First-principles data

When the (100) surface of Pt8Ni (space group I4/mmm) (12.3 Å film) is calculated with GGA-PBEsol, the work function Φ is 5.4 eV.
We ran MACE-MPA-0 (machine-learned potential) on Pd12TeSeS2 (space group Imm2, orthorhombic) (remark: doubtful: it relaxed to a cell whose proportions differ from the given one's by over 8%) and found that its E_form is -0.2 eV/atom.
When Ga at the Si position (Ga_Si) in Pd3Ni3GeSi2 (space group P31m, trigonal) (1/6 substitution) is calculated with r²SCAN, the average DOS within approximately ±0.4 eV of the Fermi level is 0.302 states/eV per atom.
When ordered Zr0.5Ti0.5Mn2 (space group P-3m1, trigonal) is calculated with LDA+SOC, the average DOS within approximately ±0.4 eV of the Fermi level is 1.371 states/eV per atom.
When the (1 1 0) Pd5Ag4Zn surface (space group P4/mmm, tetragonal) (8.0 Å thin film) is calculated with HSE, the calculated band gap is 0.0 eV.
When a freestanding sheet of HfZrTiS6 (space group Cm, monoclinic) (2-layer stack) is calculated with optB88-vdW, the ionization potential is 6.5 eV.
When a freestanding sheet of TiPtSe4 (space group C2/m, monoclinic) (3-layer stack) is calculated with optB88-vdW, the cleavage energy Ecl is 0.4 J/m^2.
We ran LDA on the (1 1 0) CaY2Ru surface (space group P4/mmm, tetragonal) (12.0 Å thin film) (remark: doubtful) and found that its average DOS within approximately ±0.2 eV of the Fermi level is 0.951 states/eV per atom.